Calculated properties

r²SCAN+rVV10 run on silicon-rich hydrogenated amorphous silicon nitride (SiN:H) with 13% H (modelled as Si52N56H16), reaction Si-Si + H2 → Si-H + H-Si of one molecule with one Si-Si bond, at one 2.37 Å bond picked for a low product, with the attacked Si bonded to 3 N and 1 Si, and the leaving Si to 3 N and 1 Si at angles of 98°, 98° and 117° to the bond, at the transition state (remark: the glass is a bond-switching model; the highest of 2 saddles) finished: Bader charge on the attacked Si atom = 2.45 e, Bader charge on the leaving Si atom = 2.09 e, Bader charge of the molecule's attacking hydrogen = -0.10 e, Bader charge q(H) of the transferred atom = -0.01 e
r²SCAN+rVV10 run on amorphous SiC:H dielectric whose H atomic fraction is 42% (represented by Si40C44H60), reaction Si-CH3 + HBr → Si-Br + CH4 of one molecule with one Si-CH3 bond, at one 1.86 Å bond picked as typical, with the attacked Si bonded to 4 C, and the leaving C to 3 H and 1 Si at angles of 107°, 113° and 114° to the bond, at the transition state (remark: the glass is a bond-switching model; the highest of 2 saddles) finished: Bader charge on the attacked Si atom = 2.38 e, Bader charge on the leaving C atom = -0.07 e, Bader charge on the Br atom of the molecule = -0.67 e, Bader charge q(H) of the transferred atom = 0.09 e